Computed values

Task: estimate the PBE result for Au4InAs (F-43m) (remark: doubtful).
Answer: average DOS within approximately ±0.2 eV of the Fermi level 0.381 states/eV per atom

Q: What does AM05 give for tetragonal Ba4BiSb (I4mm) (under biaxial strain of -2% in the (001) plane) (remark: doubtful)?
A: The average DOS within approximately ±0.2 eV of the Fermi level is 0.571 states/eV per atom.